Calculations on tetragonal Al$_{2}$CuMn [P4/mmm] with DFT-r2SCAN yield a shear elastic modulus of 66.8 GPa, a Young's modulus E of 168 GPa, a Poisson ratio of 0.26, a D$_{calc}$ of 5.39 g/cm³, a K of 116 GPa and an A$_{U}$ of 2.0.

Calculations on Ge11Si18P3 [P1] with DFT-r2SCAN yield a shear elastic modulus of 37.6 GPa, a Young's modulus E of 97.9 GPa, a Poisson ratio of 0.30, a D$_{calc}$ of 3.47 g/cm³, a K of 82.2 GPa and an A$_{U}$ of 0.77.